1. Ir3PdSn4 (P2/m): r2SCAN meta-GGA ΔH_f -0.33 eV atom⁻¹
2. La3Mg (I4/mmm): r2SCAN meta-GGA ΔH_f -0.04 eV atom⁻¹
3. FrNaS (P4/nmm): r2SCAN+rVV10 ΔH_f -1.27 eV atom⁻¹
4. CsO4Os (I4_1/a): r2SCAN meta-GGA ΔH_f -1.40 eV atom⁻¹
5. Br6CaGePb (P-31c): r2SCAN+rVV10 ΔH_f -1.27 eV atom⁻¹
6. Y2Fe2B2CN (P4mm): r2SCAN meta-GGA ΔH_f -0.75 eV atom⁻¹
7. Cr2MnO4 (Pnma): r2SCAN+U ΔH_f -2.26 eV atom⁻¹
8. KBaYB6O12 (R3): r2SCAN meta-GGA ΔH_f -2.87 eV atom⁻¹
9. AgCaF5 (P-1): r2SCAN meta-GGA ΔH_f -2.45 eV atom⁻¹
10. F13Hf2Na5 (C2/m): r2SCAN meta-GGA ΔH_f -3.61 eV atom⁻¹
11. Ge2Ni3S2 (R-3m): r2SCAN meta-GGA ΔH_f -0.25 eV atom⁻¹
12. MgPt6Zn8 (R-3): r2SCAN meta-GGA ΔH_f -0.50 eV atom⁻¹